Calculated properties

Crystal & Space group & Case & Theory & Remark & Result \\
\hline
ilmenite-type NiTiO$_{3}$ & - & (11$\bar{2}$0)-oriented surface, 10.0-Å-thick slab & r2SCAN+rVV10 & not the ground state; doubtful: it includes the strain energy of another functional's geometry & surface energy 1.82 J/m² \\
BaCuP$_{2}$O$_{7}$ & P$\bar{1}$ & neutral O vacancy (site 6 of 7), simulation box of 44 atoms & GGA-PBEsol & doubtful: two programs disagree under PBEsol & net spin moment of the cell 4 μB \\